First-principles data

| Crystal | System | Functional | Remark | ¹⁷O NMR quadrupolar coupling parameter C_Q [MHz] |
|---|---|---|---|---|
| InGaZnO4 in the amorphous phase | O atom (bonded to 2 Ga and 1 Zn at 1.85 to 1.95 Å) (the higher in coupling of 2 such), quenched sample no. 8, free of defects | r2SCAN with semicore states | such values missed their lab check; a learned potential made the glass | 4.85 |